Simulation summary

Crystal; Symmetry; Case; Method; Remark; Isotropic hyperfine coupling constant of ¹⁷⁷Hf [MHz]; b(¹⁷⁷Hf) in A∥ = a + 2b [MHz]
hafnon (hafnium(IV) silicate); -; substitutional N impurity at the O site, charge 0, spin 1/2, about Cs symmetry, nucleus: Hf with 7 O at 2.10 to 2.29 Å and 1 N at 2.16 Å, 2.16 Å from the atom with the most spin; DD-PBE0 on HSE06 geometries; the isotropic part lacks core polarization; -23.5; -1.19
monoclinic HfO2; P21/c; interstitial C, charge -1, spin 1/2, about C1 symmetry, nucleus: Hf with 7 O at 2.04 to 2.28 Å and 1 C at 2.51 Å, 2.51 Å from the atom with the most spin; HSE06; "this charge is never the stable one; the isotropic part lacks core polarization"; -14.2; 2.81
HfZrO4 (hafnium zirconate); No. 7; substitutional N impurity at the O site, polar orthorhombic phase, Hf and Zr in alternate (001) planes, charge 0, spin 1/2, on the O site with 2 Hf and 1 Zr at a mean 2.11 Å, about C1 symmetry, nucleus: Hf with 6 O at 2.04 to 2.24 Å and 1 N at 2.18 Å, 2.18 Å from the atom with the most spin; HSE06; "this charge is never the stable one; the isotropic part lacks core polarization"; -18.3; -0.68